First-principles data

Task: estimate the LAK result for rock-salt LaTe (Fm-3m).
Answer: N(E) within ~0.2 eV of EF 0.702 states/eV per atom and average Fermi velocity 6.596 10⁵ m/s

Task: estimate the DFT (PBEsol) result for MgLu (Pm-3m).
Answer: N(E) within ~0.2 eV of EF 1.119 states/eV per atom and average Fermi velocity 3.660 10⁵ m/s

Q: What does DFT (PBEsol) give for NiAs-type CoSb?
A: The N(E) within ~0.2 eV of EF is 0.636 states/eV per atom and the average Fermi velocity is 5.171 10⁵ m/s.

Q: What does PBE+D3(BJ) give for CoNiO4 (R-3m) (-4.5% uniaxial strain along [11-20])?
A: The N(E) within ~0.2 eV of EF is 0.372 states/eV per atom, the spin polarization near the Fermi level is -78.21 %, the largest local magnetic moment (spin contribution) is 0.754 μ_B, the ΔE vs. the undeformed cell is 18.66 meV per atom and the σ_uniaxial (tensile > 0) is -12.69 GPa.

Q: What does DFT (PBEsol) give for Fe2PtCo (I4/mmm) (on the lattice of Fe2PtPd)?
A: The N(E) within ~0.2 eV of EF is 1.048 states/eV per atom, the average Fermi velocity is 3.104 10⁵ m/s, the spin polarization near the Fermi level is -67.54 % and the largest local magnetic moment (spin contribution) is 2.801 μ_B.

Task: estimate the DFT (PBEsol) result for Cr6Cu2CN (Fm-3m).
Answer: N(E) within ~0.2 eV of EF 1.344 states/eV per atom

Task: estimate the PBE+D3(BJ) result for TiMoS4 (P-6m2) (on the lattice of WMoS4) (remark: doubtful).
Answer: N(E) within ~0.2 eV of EF 0.160 states/eV per atom

Task: estimate the AM05 result for VTaCSi (R3m) (+2.4% biaxial strain in the (0001) plane).
Answer: N(E) within ~0.2 eV of EF 0.824 states/eV per atom, average Fermi velocity 3.698 10⁵ m/s, ΔE vs. the undeformed cell 10.91 meV per atom and mean in-plane stress σ∥ (positive = tensile) 5.703 GPa

Task: estimate the DFT (LDA) result for AlBSb2 (R3m) (+2.25% biaxial strain in the (0001) plane, other dimensions held).
Answer: N(E) within ~0.2 eV of EF 0.038 states/eV per atom

Q: What does DFT (PBEsol) give for ordered FeS0.5Se0.5 (P21/m) (-3% uniaxial strain along [100], other dimensions held) (remark: doubtful)?
A: The N(E) within ~0.2 eV of EF is 0.400 states/eV per atom.

Task: estimate the rev-vdW-DF2 result for SnMoTe4 (P3m1).
Answer: N(E) within ~0.2 eV of EF 0.626 states/eV per atom

Task: estimate the DFT (LDA) result for MnCoNi4Al4 (P4mm) (+2% biaxial strain in the (001) plane).
Answer: N(E) within ~0.2 eV of EF 0.551 states/eV per atom, spin polarization near the Fermi level 3.16 % and largest local magnetic moment (spin contribution) 3.103 μ_B